{"formula": "Pd4Ga3Ge", "sg": "R3", "xc": "HSE", "DOS near E_F (about ±0.4 eV) [states/eV per atom]": 0.188}
{"formula": "zirconium phosphide ZrP", "sg": "R3m", "case": "neutral Zr interstitial, 28-atom cell, P-rich", "xc": "AM05", "remark": "doubtful: it includes the strain energy of another functional's geometry", "defect formation energy [eV]": 5.89}
{"formula": "UAu2Al2", "sg": "Cmme", "xc": "SevenNet-0 (machine-learned potential)", "remark": "not the ground state; without LO-TO splitting", "maximum zone-center phonon frequency (no LO-TO splitting) [cm-1]": 370}
{"formula": "Sn4S3Se4Te", "sg": "Pm", "case": "neutral vacant Sn site (next to 4 S and 2 Se), 24-atom cell, from the pure elements", "xc": "PET-OMAD-S+D3(BJ) (machine-learned potential)", "defect formation energy [eV]": 4.31}